{"formula": "non-crystalline Si3N4 with 4.3 surface NH2 and 4.3 surface NH per square nanometer", "case": "reaction [C2H3O2]* + RuCpEt(CO)2 → [C2H3O2]Ru(C5H5)Et(CO)* + CO (RuCpEt(CO)2 = dicarbonyl(cyclopentadienyl)(ethyl)ruthenium) at a full inhibitor layer of acetic acid (bound by AcOH + NH2* → C2H3O2* + NH3; 4.3 per nm²), 1.16 nm² cell, gas at 10 Pa", "xc": "transition-state theory on rev-vdW-DF2//r2SCAN+rVV10", "remark": "not checked against measurements; from a constrained structure, not a true saddle; its edge-sharing tetrahedra may be unusually reactive; one patch of a glass that a learned potential made; the separated products may be too high; the slab has a lower form; with estimated vibrations", "log10 of the net rate per site in s⁻¹ at 150 °C, ignoring competing reactions": -22.0, "log10 of the net rate per site in s⁻¹ at 250 °C, ignoring competing reactions": -18.5, "log10 of the net rate per site in s⁻¹ at 350 °C, ignoring competing reactions": -16.1}
{"formula": "Ru(0001) surface with a monolayer of hydrogen adsorbed at fcc hollow sites", "case": "N atom (in C11H24N3Zr, which has no bond to the surface; bonded to H, 2 C and Zr) of reacted ZrCp(NMe2)3 (turned into C11H24N3Zr (with H from the slab, with no bond to the surface)), coverage 0.99 per nm²", "xc": "r2SCAN on r2SCAN+rVV10 geometries", "remark": "other products may be lower", "initial-state Bader charge of N (no core hole) [e]": -1.23}
{"formula": "transition state 3 of the Ge(SiH3)F2-SiH3 + HF2⁻ reaction in water (Ge–Si scission pathway, cluster model of SiGe)", "case": "3 further explicit waters, etchant at 1 mol/L, associative path; at this point: Ge-F forms and H transfer", "xc": "ωB97M-V/SMD//B3LYP-D4", "Ge-Si Wiberg bond order (bond to the leaving group)": 0.86, "IAO charge on the central Ge atom [e]": 1.11, "leaving Si atom charge (IAO) [e]": 0.29, "Ge-F Wiberg bond order (forming bond)": 0.46}
{"formula": "formation of [Ge(C2H4NO2)(OH)5]²⁻ from [Ge(OH)6]²⁻ and C2H5NO2 in aqueous solution with release of H2O", "case": "ligand, in any protonation state: glycinate", "xc": "r2SCAN-D4/SMD//B3LYP-D4 with 12 explicit outer waters", "remark": "not checked against measurements, and ωB97M-V/SMD's mean absolute error on binding constants is 1.8 log units", "logarithm of the equilibrium constant (log_10 K) at 25 °C": -0.3}
{"formula": "aqueous [Ni(NH3)5(H2O)]²⁺", "case": "octahedral, triplet", "xc": "B3LYP-D4/C-PCM with no outer waters", "shortest bond length from Ni to ammonia [Å]": 2.125, "longest bond length from Ni to ammonia [Å]": 2.139, "r(Ni–O_water) [Å]": 2.239}
{"formula": "amorphous 1:3:6 indium-gallium-zinc oxide", "case": "In atom (bonded to 5 O at 2.05 to 2.19 Å), defect-free, quenched sample 1", "xc": "HSE06 on r2SCAN geometries", "remark": "such values missed their lab check, which had only other elements; a learned potential made the glass", "C_Q(¹¹⁵In) [MHz]": -208}
{"formula": "the gas-phase dissociative electron attachment e⁻ + YH(NHMe)2 → Y(NHMe)2⁻ + H", "xc": "r2SCAN-D4//ωB97X-D3(BJ)", "remark": "not checked against measurements", "thermochemical threshold at 0 K [eV]": 2.35}
{"formula": "Pt_Ta in a-Ta50Si20N30", "case": "mean over sites", "xc": "RPBE on r2SCAN geometries", "remark": "not checked against measurements; a learned potential made the glass; some hops differ from the host atom's; sites were chosen for an easy hop of the host's atom", "binding energy to a neighboring Ta vacancy (positive = attractive) [eV]": 0.14, "excess activation energy of vacancy-mediated hopping over Ta's own (hop barrier difference less vacancy binding) [eV]": -1.08}
{"formula": "gaseous RhCl3", "case": "name: rhodium trichloride", "xc": "PBE0-D3(BJ)//ωB97X-D3(BJ)", "remark": "not checked against measurements; a ground state's spin is unsure; not a one-electron transition, so may not be a spectrum's first strong band", "E(neutral) − E(anion) at the anion's equilibrium geometry [eV]": 4.58}
{"formula": "gas-phase ion-pair formation e⁻ + WO(OMe)2 → WO(OMe)⁻ + OCH3⁺ (rearranged) + e⁻", "xc": "B2GP-PLYP-D3(BJ)//ωB97X-D3(BJ)", "remark": "not checked against measurements; a ground state's spin is unsure", "thermochemical threshold at 0 K [eV]": 10.88}
{"formula": "amorphous In-Ga-Zn oxide (In:Ga:Zn = 2:1:1)", "case": "O atom (bonded to 2 In, 1 Ga and 1 Zn; 3.36 Å from the defect) at an O vacancy (charge 0; the missing O was bonded to 1 In, 1 Ga and 1 Zn; nearest metals Ga at 1.4 Å, In at 1.8 Å, Zn at 2.0 Å, In at 3.6 Å and In at 3.8 Å)", "xc": "DFT-r2SCAN", "remark": "not checked against measurements; a learned potential made the glass; with the core hole its sign may differ", "initial-state O 1s binding energy relative to the average for oxygen in the defect-free film [eV]": -0.10, "change in the atom's initial-state O 1s binding energy on introducing the defect [eV]": 0.13}
{"formula": "the gas-phase dissociation SiCpCl → SiCp + Cl", "xc": "r2SCAN-D4//ωB97X-D3(BJ)", "remark": "not checked against measurements", "0 K bond dissociation energy [eV]": 4.46}